* alpha-gallium nitride, cadmium atom occupying a gallium lattice site adjacent to a silicon atom occupying a gallium lattice site, charge +1, spin 1/2, about C1 symmetry, nucleus: Ga with 4 N at 1.93 to 1.97 Å, 5.16 Å from the atom with the most spin: PBEsol on HSE06 geometries (remark: the isotropic part lacks core polarization) Fermi contact term for ⁶⁹Ga -13.8 MHz, ⁶⁹Ga anisotropic hyperfine parameter b (A∥ = a + 2b) 2.81 MHz